DFT results

According to PBEsol, Hf8NiGe3 (P422) has a computed band gap of 0.00 eV.
According to PBEsol+DMFT, cubic Ba2NiSbO6 (Fm-3m, #225) has a computed band gap of 0.00 eV.
At the HSE06+D3 level, monoclinic Hf3SnSe8 (P2/m, #10) shows a computed band gap of 0.54 eV.
According to PBEsol, orthorhombic Ti2MoGe6 (C222, #21) has a computed band gap of 0.00 eV.
According to r2SCAN, monoclinic K2CdSbH (P2_1/m, #11) has a computed band gap of 1.21 eV.
At the HSEsol level, monoclinic BaSr2Mg3O6 (C2, #5) shows a computed band gap of 4.60 eV.
At the HSE06 level, the tetragonal Ir3Pt (100) surface (I4/mmm, #139) (film thickness 5.8 Å) shows a computed band gap of 0.00 eV.
At the MVS level, monoclinic K2PbSSe (P2_1/m, #11) shows a computed band gap of 1.76 eV.
According to HSE06, the rhombohedral MgPb4S2Se3 (11-20) surface (R3m, #160) (film thickness 8.3 Å) (remark: doubtful: the cells may differ in a second way, such as a distortion that only some of them made, so their differences needn't come from the stated change) has a computed band gap of 2.19 eV.
At the r2SCAN level, the hexagonal Y3RhIn2Al3 (10-10) surface (P-62m, #189) (film thickness 18.5 Å) shows a computed band gap of 0.00 eV.
At the HSE06 level, a (10-10) thin film of Mn3Cu4Ge2 (thickness: approx. 12 Å, indexing: ordered cell, substitution: Au for outermost Cu) shows a computed band gap of 0.00 eV.
According to HSE06, the (100) surface of InGaSSe (Pmn21) (9.7 Å film) has a computed band gap of 1.77 eV.
According to HSE06, monoclinic Fe3Pt6Mn2Ni (C2/m, #12) (remark: not the ground state; doubtful: the cell isn't fully relaxed) has a computed band gap of 0.00 eV.
According to HISS+SOC, tetragonal PtCuGa4 (P4/mmm, #123) has a computed band gap of 0.00 eV.
According to HSEsol, the monoclinic Zr3Ta2C5 (100) surface (C2/m, #12) (film thickness 18.7 Å) has a computed band gap of 0.00 eV.
According to HSE06, triclinic ZnVO3 (P-1, #2) has a computed band gap of 3.03 eV.